r2SCAN+rVV10 run on α-cristobalite SiO2(101) with a single-silanol density of 4.9 nm⁻², band of the Mo-N stretch of N bonded to two C and Mo (3 modes per cell) at the reacting site after the step O-H* + Mo(NMe2)4 → O-Mo(NMe2)3* + HNMe2, 1.6 nm² cell (remark: the product may have lower forms; less sure, as it couples to atoms that were held) finished: relative contribution of the named vibration to the band = 40 %